Na2Li2SSe in P4mm
functional: DFT-PBEsol
remark: doubtful
hole mass (harmonic mean over directions): 0.648 m_e

ScZn2SbS5O in P1
functional: r2SCAN+rVV10
remark: doubtful
hole mass (harmonic mean over directions): 1.051 m_e

LaAg4In in F-43m
functional: hybrid DFT (HSE06)
remark: doubtful: the gap is so narrow that the bands may be inverted
hole mass (harmonic mean over directions): 0.178 m_e

Cd4HgS4Se in R3m
functional: SG4
hole mass (harmonic mean over directions): 0.189 m_e

Ba6BiSb2Br3 in C2/m
functional: DFT-PBEsol
remark: doubtful
hole mass (harmonic mean over directions): 0.502 m_e

Fr2Na3Cl5 in C2/m
functional: HISS
remark: doubtful
hole mass (harmonic mean over directions): 3.572 m_e

AuIrSe2 in R-3m
functional: N12
hole mass (harmonic mean over directions): 0.699 m_e

La3YTe4F4 in P2/m
functional: DFT (LDA)
hole mass (harmonic mean over directions): 0.377 m_e

CsK3Au2Bi2 in Pm
functional: DFT (r2SCAN)
remark: doubtful
hole mass (harmonic mean over directions): 1.927 m_e

RbLiGa2S4 in I-4
functional: GAM
remark: doubtful
hole mass (harmonic mean over directions): 3.170 m_e

CsKNaAs in P-3m1
functional: DFT (LDA)
remark: doubtful
hole mass (harmonic mean over directions): 1.015 m_e

ZnIn2SiO6 in R-3
functional: DFT (r2SCAN)
remark: doubtful
hole mass (harmonic mean over directions): 1.482 m_e

Pb2WO5 in C2/c
functional: hybrid DFT (HSE06)
hole mass (harmonic mean over directions): 0.392 m_e
shear modulus (Hill average): 33.11 GPa
Young's modulus (Hill average): 86.58 GPa
highest zone-centre vibration of the computed cell: 892.4 cm⁻¹
Poisson's ratio (Hill average): 0.308
longitudinal speed of sound in a polycrystal: 3.579 km/s

Cd4PbS4Se in R3m
functional: DFT (r2SCAN)
hole mass (harmonic mean over directions): 0.462 m_e

Mg6HgSe3Te4 in R3m
functional: DFT-PBEsol
hole mass (harmonic mean over directions): 0.242 m_e

Rb2In4IClBr4 in Cmmm
functional: hybrid DFT (HSE06)
hole mass (harmonic mean over directions): 0.533 m_e
highest zone-centre vibration of the computed cell: 124.3 cm⁻¹